Calculated properties

| formula | symmetry | case | functional | calculated band-gap energy [eV] |
|---|---|---|---|---|
| Ga3AlAs3Sb(11-20) surface | R3m, no. 160 | 8.2 Å slab | HSE06 hybrid DFT | 1.5 |